Pb2HfZrO6 [P1] was studied in HISS (remark: without LO-TO splitting), where its maximum zone-center phonon frequency (no LO-TO splitting) equals 811 cm-1. Within DFT (PBEsol), CoPt8 [I4/mmm] (biaxial ε_∥ = -0.75%, (001) plane) (remark: without LO-TO splitting) is found to have a maximum zone-center phonon frequency (no LO-TO splitting) of 190 cm-1. Within DFT (PBEsol), Al2STe2 [I41md] (remark: without LO-TO splitting) is found to have a maximum zone-center phonon frequency (no LO-TO splitting) of 460 cm-1. Within PET-OMAD-S (machine-learned potential), V5Ru [Cmmm] (remark: without LO-TO splitting) is found to have a maximum zone-center phonon frequency (no LO-TO splitting) of 305 cm-1.